Calculated properties

We ran r2SCAN+SOC on substitutional Cd on the Ti site (Cd(Ti)) in TiSi2 in P3212 (1 in 9) (remark: doubtful: it includes the strain energy of another functional's geometry) and found that its substitution energy is 3.80 eV.
When substitutional S on the N site (S(N)) (site 1 of 2) in Zr4AlN3 in P63/mmc (1 in 18) is calculated with MACE-MPA-0 (machine-learned potential), the substitution energy is 1.29 eV.
We ran r2SCAN on substitutional Sb on the P site (Sb(P)) in MgPt5P in P4/mmm (1 in 4) and found that its substitution energy is 1.56 eV.
When substitutional Zn on the Ge site (Zn(Ge)) (4-fold site) in Sc2Ni4GaGe3 in P-4m2 (1 in 12) is calculated with PET-OMat-S (machine-learned potential), the substitution energy is 0.50 eV.
When Rb substituting for K in K3Ir2O6 in R-3 (1 in 12) is calculated with PBEsol, the substitution energy is 0.14 eV.
When substitutional Si on the Al site (Si(Al)) in Sc2VAlO6 in R3 (1 in 4) is calculated with optPBE-vdW (remark: doubtful: it includes the strain energy of another functional's geometry), the substitution energy is 1.97 eV.
When substitutional Si on the Sb site (Si(Sb)) in Gd3Cu3Sb4 in I-43d (1 in 16) is calculated with PBEsol, the substitution energy is 1.03 eV.
We ran r2SCAN+SOC on substitutional N on the C site (N(C)) in Zr2TiC in P-6m2 (1 in 8) (remark: doubtful: it includes the strain energy of another functional's geometry) and found that its substitution energy is -1.91 eV.